First-principles data

hybrid DFT (HSE06) gives TlCaRhI6 (P312) a V/N of 42.0 Å^3/atom. SCAN gives GaAl2As3 (Immm) a D(E) averaged from about 0.2 eV below to about 0.2 eV above EF of 0.455 states/eV per atom. DFT (PBEsol) predicts that Hg2Zn3S4Se (R3m) (on the lattice of Cd2Zn3S4Se) has a calculated minimum direct energy gap of 0.328 eV. r²SCAN+D3(BJ) predicts that GaBr2Cl (P1) has a calculated band-gap energy of 3.35 eV. hybrid DFT (HSE06) gives Ba2MnZn2P2O2 (I4/mmm) a D(E) averaged from about 0.2 eV below to about 0.2 eV above EF of 0.039 states/eV per atom, a spin polarization near the Fermi level of 47.25 % and a maximum atom-resolved spin moment of 4.262 μ_B. DFT (PBEsol) predicts that SrBe2P2 (P-3m1) has a formation enthalpy of -0.71 eV atom⁻¹. GAM gives BaCa4Mg (P4/mmm) a calculated band-gap energy of 0.00 eV. LAK gives CaRuPtSi2 (I-4m2) a D(E) averaged from about 0.2 eV below to about 0.2 eV above EF of 0.286 states/eV per atom. DFT (PBEsol) gives RuRh2 (P-3m1) a ρλ figure of merit for basal-plane transport of 3.618 10⁻¹⁶ Ω m² and a ρλ figure of merit for c-axis transport of 6.180 10⁻¹⁶ Ω m². r²SCAN+rVV10 predicts that ZnAu2F8 (C2/m) has a formation enthalpy of -1.57 eV atom⁻¹. DFT (PBEsol) predicts that Pt5AgP (P4/mmm) has a phonon-limited basal-plane resistivity at 300 K of 15.88 μΩ-cm, a ρph(300 K) along c of 19.65 μΩ-cm, a total EPC strength λ of 0.443 and a mean free path le of conduction electrons at 300 K of 6.366 nm. hybrid DFT (HSE06) predicts that Pd2CuZn (P-1) has a V/N of 14.1 Å^3/atom.